Simulation summary

## α-cristobalite SiO2(101) with 4.9 single silanols per nm², band of the bend of OH bonded to Hf and Si (one mode per cell) at the reacting site before the step O-HfI3* + NH3 → O-HfI2(NH2)* + HI (earlier: HfI4 binds at O-H and loses I as HI), 1.6 nm² cell
r²SCAN+rVV10 results
remark: not checked against measurements
absolute IR intensity A per cell (E-field perpendicular to the surface): 100 km/mol